Calculated properties

Crystal & Case & Method & Distance between the Sc and Br atoms whose bond is broken in the reaction [angstrom] & MBO of the Sc–Br bond that breaks in the reaction & Distance between the H and F atoms whose bond is broken in the reaction [angstrom] & MBO of the H–F bond that breaks in the reaction & r_Sc–F (bond formed during the reaction) [angstrom] & Mayer bond order (MBO) of the Sc–F bond created during the reaction \\
\hline
entrance-channel complex of the gas-phase ScBrF$_2$ + HF → ScF$_3$ + HBr protolysis & spin singlet & ωB97X-D3(BJ) & 2.53 & 0.79 & 0.97 & 0.80 & 2.20 & 0.29 \\